First-principles data

wurtzite AlN containing 33.3 at.% scandium relative to total cations, (0001) film at -2% biaxial strain, one quasi-random Al32Sc16N48 cell by r²SCAN+rVV10 (remark: not checked against measurements) => open-circuit longitudinal sound velocity along the c axis 9.27 km/s